## HfZrO4 (Pc), Co on Hf's site, net spin 4 μB at charge -1 and 3 μB at charge -2
hybrid DFT (HSE06) results
remark: a real capture probably passes through an excited state; from an extrapolated curve; such barriers missed their lab check, and real ones can be far lower
classical barrier for electron capture at charge state -1 (configuration-coordinate diagram): 1.43 eV

## 4H-SiC (P6$_{3}$mc, #186), Mn dopant on a Si site (Mn$_{Si}$), Si_h site, net magnetic moment 4 μB when the charge is -1 and 5 μB when it is -2
hybrid DFT (HSE06) results
remark: such barriers missed their lab check, and real ones can be far lower
classical barrier for electron capture at charge state -1 (configuration-coordinate diagram): 0.29 eV
electron capture barrier from Marcus theory (initial charge state -1): 0.34 eV
non-radiative hole-capture barrier by Marcus theory, starting from charge state -2: 2.12 eV

## beta-Si$_{3}$N$_{4}$, Re dopant on a Si site (Re$_{Si}$), spin state with total moment 1 μB for defect charge -2 and 0 μB for defect charge -3
DFT (r2SCAN) results
remark: one charge is never the lowest (negative U); from an extrapolated curve; such barriers missed their lab check, and real ones can be far lower
height of the crossing point above the initial-state minimum in the configuration coordinate diagram, hole capture at q = -3: 2.11 eV

## monoclinic HfO$_{2}$, Hg dopant on a Hf site (Hg$_{Hf}$), μ$_{tot}$(q = -3) = 1 μB, μ$_{tot}$(q = -4) = 0 μB, q = -3 in a metastable atomic configuration
hybrid DFT (HSE06) results
remark: one charge is never the lowest (negative U); it has rearranged away from the named sites; the host also self-traps holes; such barriers missed their lab check, and real ones can be far lower
height of the crossing point above the initial-state minimum in the configuration coordinate diagram, hole capture at q = -4: 2.29 eV
non-radiative hole-capture barrier by Marcus theory, starting from charge state -4: 1.01 eV

## alpha-quartz SiO2 (P3221), Se on O's site, net spin 1 μB at charge -1 and 0 μB at charge -2, in a metastable form at charge -1
HISS results
remark: one charge is never the lowest (negative U); such barriers missed their lab check, and real ones can be far lower
classical barrier for electron capture at charge state -1 (configuration-coordinate diagram): 0.71 eV
electron capture barrier from Marcus theory (initial charge state -1): 0.73 eV

## Si, substitutional Nb atom (Nb$_{Si}$), spin state with total moment 1 μB for defect charge 0 and 2 μB for defect charge -1
DFT (r2SCAN) results
remark: from an extrapolated curve; such barriers missed their lab check, and real ones can be far lower
height of the crossing point above the initial-state minimum in the configuration coordinate diagram, hole capture at q = -1: 1.23 eV

## wurtzite GaN (P63mc), Ge on Ga's site next to interstitial H, net spin 1 μB at charge +1 and 0 μB at charge 0, in a metastable form at charge +1
DD-r²SCAN results
remark: one charge is never the lowest (negative U); the pair isn't bound at some charges; such barriers missed their lab check, and real ones can be far lower
classical barrier for electron capture at charge state +1 (configuration-coordinate diagram): 0.17 eV
electron capture barrier from Marcus theory (initial charge state +1): 0.20 eV
height of the crossing point above the initial-state minimum in the configuration coordinate diagram, hole capture at q = 0: 0.10 eV
non-radiative hole-capture barrier by Marcus theory, starting from charge state 0: 0.02 eV

## zinc-blende SiGe, Mn dopant on a Si site (Mn$_{Si}$), ordered compound, not a random alloy, M$_{tot}$(q = -1) = 4 μB, M$_{tot}$(q = -2) = 5 μB
HISS results
remark: from an extrapolated curve; such barriers missed their lab check, and real ones can be far lower
height of the crossing point above the initial-state minimum in the configuration coordinate diagram, hole capture at q = -2: 1.18 eV

## InGaZnO$_{4}$ (P2/m, #10), Se dopant on an O site (Se$_{O}$), with an ordered cation distribution, O site with local environment 1 Ga + 3 In, mean neighbour distance 2.15 Å, net spin moment 0 μB when the charge is +6 and 1 μB when it is +5, in a metastable geometry when it is +6
HISS results
remark: it has rearranged away from the named sites; the same atoms are lower as another defect; one charge is never the lowest (negative U); an unsure charge correction; one vibration describes it poorly; the carrier changes its orbital on the way; such barriers missed their lab check, and real ones can be far lower
height of the crossing point above the initial-state minimum in the configuration coordinate diagram, hole capture at q = +5: 0.48 eV

## C (Fd-3m), Os on C's site, net spin 0 μB at charge 0 and 1 μB at charge -1
DFT (r2SCAN) results
remark: one charge would lose its carrier to a band; the carrier changes its orbital on the way; such barriers missed their lab check, and real ones can be far lower
classical barrier for electron capture at charge state 0 (configuration-coordinate diagram): 0.18 eV

## beta-Ga$_{2}$O$_{3}$, interstitial N atom (N$_{i}$), μ$_{tot}$(q = 0) = 1 μB, μ$_{tot}$(q = -1) = 0 μB, q = -1 in a metastable atomic configuration
DD-r²SCAN results
remark: such barriers missed their lab check, and real ones can be far lower
classical barrier for electron capture at charge state 0 (configuration-coordinate diagram): 0.05 eV
electron capture barrier from Marcus theory (initial charge state 0): 0.04 eV

## α-Al$_{2}$O$_{3}$ (R$\bar{3}$c, #167), interstitial C atom (C$_{i}$), μ$_{tot}$(q = +4) = 0 μB, μ$_{tot}$(q = +3) = 1 μB, q = +4 in a metastable atomic configuration
HISS results
remark: the same atoms are lower as another defect; an unsure charge correction; such barriers missed their lab check, and real ones can be far lower
height of the crossing point above the initial-state minimum in the configuration coordinate diagram, hole capture at q = +3: 0.01 eV
non-radiative hole-capture barrier by Marcus theory, starting from charge state +3: 0.00 eV

## InP, P monovacancy (V$_{P}$), spin state with total moment 1 μB for defect charge 0 and 0 μB for defect charge -1
HISS results
remark: one charge is never the lowest (negative U); such barriers missed their lab check, and real ones can be far lower
classical barrier for electron capture at charge state 0 (configuration-coordinate diagram): 0.00 eV
electron capture barrier from Marcus theory (initial charge state 0): 0.00 eV
non-radiative hole-capture barrier by Marcus theory, starting from charge state -1: 0.24 eV

## GaAs, Ru dopant on a Ga site (Ru$_{Ga}$), spin state with total moment 1 μB for defect charge 0 and 2 μB for defect charge -1
hybrid DFT (HSE06) results
remark: the spin is unsure; from an extrapolated curve; such barriers missed their lab check, and real ones can be far lower
classical barrier for electron capture at charge state 0 (configuration-coordinate diagram): 0.03 eV
height of the crossing point above the initial-state minimum in the configuration coordinate diagram, hole capture at q = -1: 1.19 eV

## bixbyite In$_{2}$O$_{3}$, complex of an O monovacancy and an interstitial H atom (V$_{O}$–H$_{i}$), μ$_{tot}$(q = +2) = 1 μB, μ$_{tot}$(q = +1) = 0 μB, q = +2 in a metastable atomic configuration
DFT (r2SCAN) results
remark: one charge is never the lowest (negative U); the pair isn't bound at some charges; one vibration describes it poorly; the carrier changes its orbital on the way; the host also self-traps holes; from an extrapolated curve; such barriers missed their lab check, and real ones can be far lower
height of the crossing point above the initial-state minimum in the configuration coordinate diagram, hole capture at q = +1: 0.78 eV
non-radiative hole-capture barrier by Marcus theory, starting from charge state +1: 0.18 eV

## Ge, substitutional Ir atom (Ir$_{Ge}$), spin state with total moment 0 μB for defect charge +1 and 1 μB for defect charge 0
DFT (r2SCAN) results
remark: from an extrapolated curve; such barriers missed their lab check, and real ones can be far lower
classical barrier for electron capture at charge state +1 (configuration-coordinate diagram): 1.12 eV